Simulation summary

We ran PBEsol + defect scattering theory on Pt substituting for Ru in cubic RuAl [#221] (remark: not checked against measurements) and found that its residual resistivity in the dilute limit is 1.30 μΩ cm per at.%.
When interstitial N in Rh2Si [Pnma] is calculated with RPBE + defect scattering theory (remark: not checked against measurements), the residual resistivity in the dilute limit (averaged over directions) is 42.1 μΩ cm per at.%.